Calculated properties

RbCuTe (space group P63/mmc) was studied in DFT (r2SCAN), where its lowest zone-centre optic mode frequency (negative when imaginary) equals 51.64 cm^-1, its mean κ_lat (T = 300 K) equals 2.634 W m-1 K-1, its κ_ph(300 K) perpendicular to the c axis equals 3.262 W m-1 K-1, its κ_L along the c axis at room temperature equals 1.377 W m-1 K-1 and its orientation-averaged phonon thermal conductivity at room temperature for isotopically pure material equals 2.666 W m-1 K-1. PbHgS2 (space group Pmn21) (at 1 GPa) was studied in DFT (r2SCAN), where its lowest zone-centre optic mode frequency (negative when imaginary) equals 12.40 cm^-1. MgMoN2 (space group P63/mmc) (+0.8% uniaxial strain along [11-20]) was studied in DFT (r2SCAN), where its lowest zone-centre optic mode frequency (negative when imaginary) equals 123.2 cm^-1, its mean κ_lat (T = 300 K) equals 51.85 W m-1 K-1, its κ_ph(300 K) perpendicular to the c axis equals 63.24 W m-1 K-1, its κ_L along the c axis at room temperature equals 29.05 W m-1 K-1 and its orientation-averaged phonon thermal conductivity at room temperature for isotopically pure material equals 62.79 W m-1 K-1. Within hybrid DFT (HSE06), MAX-phase V2GaC (biaxially strained by +1.5% in the (0001) plane) is found to have a lowest zone-centre optic mode frequency (negative when imaginary) of 101.9 cm^-1. Mn2PtGe (space group P4/mmm) was studied in DFT (r2SCAN), where its lowest zone-centre optic mode frequency (negative when imaginary) equals 100.0 cm^-1. Within DFT (r2SCAN), CsCaCO3F (space group P-6m2) (on the lattice of CsSrCO3F) is found to have a lowest zone-centre optic mode frequency (negative when imaginary) of -139.4 cm^-1, a direction-averaged optical dielectric constant of 2.430, a directionally averaged long-wavelength refractive index of 1.559 and a linear birefringence (e-ray index minus o-ray index) of -0.105. Within vdW-DF-C09, AsP (space group P-3m1) (under 6 GPa) is found to have a lowest zone-centre optic mode frequency (negative when imaginary) of 58.92 cm^-1. LuTi2Ga4 (space group I4/mmm) (uniaxial [001] strain of +1.2%) was studied in DFT (PBEsol), where its lowest zone-centre optic mode frequency (negative when imaginary) equals 76.65 cm^-1.